alpha-quartz SiO₂, N_O–Cuᵢ pair, charge-state-specific ground-state geometry
functional: HSE06 hybrid DFT
remark: the supercell may bias an open shell's anisotropy; not checked against measurements
dE_f/dε_∥ ((001) biaxial strain, tension positive, charge state +1, EF = E_VBM): -67 meV/%
rate of change of the formation energy with uniaxial-stress tensile strain along [100], q = +1, Fermi energy at the valence band edge, lowest value over orientations: -39 meV/%
upper limit over orientations of the formation energy vs. tensile strain slope, uniaxial stress along [100], charge +1, Fermi energy at the valence band edge: -24 meV/%

bare Ru(0001), Cl atom (bonded to B, and to Ru of the surface; one of 3 alike) of intact adsorbed BCl3, coverage 0.99 per nm²
functional: PBEsol ΔSCF on r2SCAN+rVV10 geometries
remark: not checked against measurements; at best metastable, as a reacted form is lower
Cl 2p3/2 XPS chemical shift referenced to Cl bonded to B in the free BCl₃ molecule after addition of the adsorbate-free surface's work function: -2.39 eV

Cl/Si(100)-(2×1) at one Cl per dimer atom, butanethiol adsorbed, surface cell area 1.18 nm², p = 10 Pa
functional: transition-state theory on r2SCAN+rVV10
remark: not checked against measurements
log10 θeq of the intact molecule at 250 °C, neglecting reactions: -9.7

(0001)-cut slab of B4 (wurtzite, P63mc) GaN with 3 cationic layers and vacuum on both sides, bare, faces named by its polarization as cut
functional: one-shot HSE06 on r2SCAN+rVV10 orbitals and geometries
remark: not checked against measurements; the film left that phase as it relaxed, and what it became depends on the search
surface excess energy per unit area relative to the parent crystal, averaged over both sides: 1.744 J/m2
energy above the bulk wurtzite phase (P63mc): 637.2 meV per cation

wurtzite AlN doped with 27.1% Sc on the cation sites, biaxially strained (+1%) (0001) film, single Al₃₅Sc₁₃N₄₈ SQS, coherent polarization reversal through the layered hexagonal phase
functional: r2SCAN meta-GGA
remark: not checked against measurements
polarization reversal barrier: 216.9 meV per formula unit
total energy change on polarization reversal with the dopant configuration frozen: 2.9 meV per formula unit

OH adsorbed on amorphous Al2O3 with 7.2 OH per nm², coverage 0.90 per nm², intact
functional: HSE06-D3//r2SCAN+rVV10
remark: not checked against measurements; one small patch, and a learned potential made the glass; the surface is metastable, as it has a lower form; at best metastable, as a reacted form is lower in r2SCAN+rVV10
adsorption energy, defined as E(adsorbate/surface) − E(surface) − E(free adsorbate): -0.78 eV

hydroxylated m-ZrO₂(1̄11) with 4.5 bridging OH/nm², reaction MoCl5 → MoCl4* + Cl* at a full inhibitor layer of aniline (bound by aniline + OH* → C6H6N* + H2O; 2.3 per nm²), less one molecule per cell,, surface cell area 1.33 nm², p = 10 Pa
functional: transition-state theory on optB88-vdW//r2SCAN+rVV10
remark: not checked against measurements; with estimated vibrations
log k (base 10, k in s⁻¹) for the surface reaction from the adsorbed state at 400 °C: 9.5

H atom at the coherent Ir/Ru interface with Ir(111) ∥ Ru(0001), Γ = 1/0.77 atoms/nm², 1:1 interface supercell, twisted by 0°, Ru lattice strained 0.5% and 0.5%
functional: r2SCAN meta-GGA
remark: not checked against measurements; an idealized interface, with no sites tried inside the Ru; the conductor would break within itself first
E_seg,FS (interstitial site in bulk Ir, solute on the Ir fracture surface, negative if favourable): -1.62 eV

gaseous Ni(CO)2(CNMe)⁺, doublet, cation of: dicarbonyl(methyl isocyanide)nickel
functional: ωB97X-D3(BJ)
max Hirshfeld ρ_spin on one CO ligand: 0.03
Hirshfeld spin population on the methyl isocyanide ligand: 0.04

Si substituting for Sc at the Σ3 (112)[1-10] symmetric tilt grain boundary in L12 Al3Sc, 0.61 solute atoms/nm²
functional: r2SCAN meta-GGA
remark: not checked against measurements
lowest segregation energy relative to the same kind of site in bulk Al₃Sc (negative if bound): -2.17 eV

Th in the symmetric tilt Σ3(112)/[11̄0] GB of fcc Ir, solute coverage of one atom per 0.72 nm²
functional: r2SCAN meta-GGA
remark: not checked against measurements
energy change on moving the solute from a substitutional site in bulk Ir to its most stable site on either fracture surface: -4.97 eV

interstitial O in amorphous In-Zn oxide (In:Zn = 2:1), at a site where it rests at charge 0 as a peroxide ion, with O bonded to Zn at 2.08 Å, In at 2.18 Å, In at 2.44 Å, and O bonded to In at 2.26 Å, In at 2.27 Å
functional: HSE06 (relaxed in HSE06)
remark: a learned potential made the glass; not checked against measurements, and a related check on crystals missed; one site in one model; includes a lasting rearrangement of the glass
effective correlation energy U: -0.76 eV

gaseous Fe(CO)3(NMe3)⁻, anion of: tricarbonyl(trimethylamine)iron
functional: ωB97M-V//ωB97X-D3(BJ)
remark: spin-contaminated
ground-state 2S + 1 value: 2

hydrogenated amorphous silicon carbonitride (SiCN:H) with 39% H (modelled as Si36N22C28H54), reaction Si-C + CH3OH → Si-OCH3 + H-C of one molecule with one Si-C bond, at one 1.96 Å bond picked for a low transition state, with the attacked Si bonded to 1 N and 3 C, and the leaving C to 1 H and 3 Si at angles of 102°, 111° and 121° to the bond
functional: PBE0-D3(BJ) on r2SCAN+rVV10 geometries
remark: the glass is a bond-switching model
theoretical band gap at Γ of the host cell before the molecule is added: 5.67 eV
theoretical zone-center band gap of the supercell with the intact molecule next to the reaction site: 5.67 eV
theoretical Γ-point band gap of the cell at the transition state: 5.55 eV
theoretical supercell band gap at Γ in the product state: 5.70 eV

RuAl(110) (clean surface), O atom (in O3Ru; bonded to Ru, and to 2 Al and Ru of the surface) of reacted RuO4 (split into O2Ru (on Al and Ru) and 2 × O (on Al and Ru)), at a coverage of 1.00/nm²
functional: RPBE ΔSCF on r2SCAN+rVV10 geometries
remark: its lab check passed, but had no case like this; other products may be lower
O 1s BE (vs. EF, one-point calibration to experiment): 529.93 eV

gaseous SiCl3OC(CH3)(CHC(CH3)(O))
functional: PBE0-D3(BJ)
d(Si-O): 1.72 angstrom
minimum Si–Cl bond length: 2.060 angstrom
longest Si–Cl bond distance: 2.12 angstrom

non-crystalline In–Ga–Zn oxide with [In]:[Ga]:[Zn] = 2:1:3, O atom (bonded to 2 In and 1 Ga; 3.06 Å from the defect) at an O vacancy holding one H (charge -1; as H on metal; the missing O was bonded to 1 In, 1 Ga and 2 Zn; nearest metals In at 1.9 Å, Ga at 1.9 Å, Zn at 2.4 Å, Zn at 2.4 Å and Zn at 3.4 Å)
functional: r2SCAN meta-GGA
remark: not checked against measurements; a learned potential made the glass; it may ionize in a larger cell; metals trap two of the electrons, and in HSE06 such forms are almost never as stable as charge +1; without the cell's charged background, about 0.2 eV higher per unit of positive charge; with the core hole its sign may differ
O 1s BE shift (initial state only) vs. mean O BE of the defect-free film: -0.25 eV
initial-state O 1s core-level binding energy shift relative to the same atom in the defect-free structure: 0.21 eV

non-crystalline In–Ga–Zn oxide with [In]:[Ga]:[Zn] = 3:1:1, metal atom (of those within 4 Å) whose 1s level changes most at an O vacancy (charge +2)
functional: r2SCAN ΔSCF
remark: not checked against measurements; a learned potential made the glass; some sites include a lasting rearrangement of the glass
1σ of the Zn 2p CLS (N = 5 sites with Zn as that atom): 0.23 eV

bond scission in CHOH* to give CH* and OH* on NiSi(010) with a mixed Ni–Si termination (axis convention b < a < c)
functional: harmonic transition-state theory on optB88-vdW//rev-vdW-DF2
remark: the same calculation in rev-vdW-DF2 missed its lab check on barriers
decadic logarithm of the forward rate coefficient in s⁻¹ at 200 °C: 10.5
decadic logarithm of the forward rate coefficient in s⁻¹ at 300 °C: 11.0
decadic logarithm of the forward rate coefficient in s⁻¹ at 400 °C: 11.3
300 °C reverse rate constant per site at unit coverages, log10(k/s⁻¹): -2.6

a-HfO₂ with a surface OH coverage of 6.7 per nm², reaction Hf(NEtMe)4 → HfC12H32N4(H)* (in which the surface's O-H bond parts, with what it took from the surface in brackets; Hf(NEtMe)4 = tetrakis(ethylmethylamido)hafnium) at a full inhibitor layer of butylphosphonic acid (bound by BuPO3H2 + OH* → PC4H10O3* + H2O; 3.3 per nm²), less one molecule per cell,, surface cell area 1.19 nm², p = 10 Pa
functional: transition-state theory on r2SCAN+rVV10
remark: not checked against measurements; from a constrained structure, not a true saddle; one patch of a glass that a learned potential made; the product can fall back, so it assumes a further step that takes 1 s; with estimated vibrations
log10 of the site-normalised net rate (s⁻¹) at 150 °C, parallel reactions not considered: 2.7
log10 of the site-normalised net rate (s⁻¹) at 250 °C, parallel reactions not considered: -1.6
log10 of the site-normalised net rate (s⁻¹) at 350 °C, parallel reactions not considered: -4.6

cubic AlP, Sn_Al
functional: r2SCAN meta-GGA
remark: this charge state isn't settled
d_min(Sn–P), q = 0: 2.54 angstrom
Δr(Sn) from the lattice site, q = 0: 0.15 angstrom

reaction Pt(CH3)2(cod)(g) + 2 SiH3Cl(g) → PtSi(s) + SiCl2(g) + 4 C2H2(g) + 5 H2(g) + 2 CH3(g), cod: 1,5-cyclooctadiene
functional: RPBE//rev-vdW-DF2
remark: this method missed its lab check, putting depositions too far uphill
ΔE_rxn (electronic): 11.63 eV
ΔG_rxn (200 °C, each gas at 1 bar): 4.01 eV
ΔG_rxn (300 °C, each gas at 1 bar): 2.67 eV
ΔG_rxn (400 °C, each gas at 1 bar): 1.32 eV

zinc-blende GaAs, C_As–Hᵢ pair, charge 0, atom: C with 1 H at 1.11 Å and 3 Ga at 2.03 to 2.04 Å, part of the defect
functional: HSE06 ΔSCF on r2SCAN geometries
remark: such values missed their lab check; one k-point can split like atoms by about 0.3 eV
C 1s binding energy minus that of carbon substituting for arsenic in charge state -1: 0.30 eV

H2O impurity (one molecule, intact or as two OH) in amorphous 2:1:2 In-Ga-Zn oxide, mean of void-adjacent sites
functional: DD-PBE0
remark: a learned potential made the glass; not checked against measurements, and a related check on crystals missed
energy of the dissociated state (two OH groups) relative to the molecular state: -0.20 eV